Computed values

We ran DFT (PBEsol) on Cu<sub>2</sub>Ag<sub>3</sub> (C2/m, no. 12) and found that its formation energy is 0.10 eV atom⁻¹. When TiMoRu<sub>2</sub> (Cmcm, no. 63) is calculated with OFR2 (remark: doubtful: it includes the strain energy of another functional's geometry), the formation energy is -0.29 eV atom⁻¹. When LiGaGeSeS3 (P1) is calculated with r2SCAN+D3(BJ)-ATM (remark: doubtful: it includes the strain energy of another functional's geometry), the formation energy is -0.87 eV atom⁻¹. We ran SevenNet-0 (machine-learned potential) on HfInSn (Cmcm, no. 63) and found that its formation energy is -0.18 eV atom⁻¹. When Hg<sub>3</sub>Ga<sub>3</sub>Sb<sub>2</sub>AsTe<sub>3</sub> (Cm, no. 8) is calculated with DFT (PBEsol) (remark: doubtful: it relaxed to a cell whose proportions differ from the given one's by over 8%), the formation energy is -0.13 eV atom⁻¹. We ran rSCAN on CuSnTe<sub>2</sub> (R-3m, no. 166) and found that its formation energy is -0.10 eV atom⁻¹. When ZnPtSn (F-43m) is calculated with r2SCAN+SOC, the formation energy is -0.47 eV atom⁻¹. We ran DFT-LDA on GaAl<sub>2</sub>BAs<sub>4</sub> (Amm2, no. 38) and found that its formation energy is -0.19 eV atom⁻¹. We ran HSE06 hybrid DFT on ordered AlP<sub>0.2</sub>As<sub>0.4</sub>Sb<sub>0.4</sub> (Imm2, no. 44) and found that its formation energy is -0.47 eV atom⁻¹. When ordered Mg<sub>0.25</sub>Cd<sub>0.5</sub>Zn<sub>0.25</sub>S (R3m, no. 160) is calculated with r2SCAN meta-GGA, the formation energy is -1.05 eV atom⁻¹. We ran HSE06 hybrid DFT on Li3NbS3Te (R3m) (remark: doubtful: it includes the strain energy of another functional's geometry) and found that its formation energy is -1.16 eV atom⁻¹. When Ca<sub>4</sub>AuZn (P4/mmm, no. 123) is calculated with HSE06 hybrid DFT (remark: doubtful: it includes the strain energy of another functional's geometry), the formation energy is -0.32 eV atom⁻¹.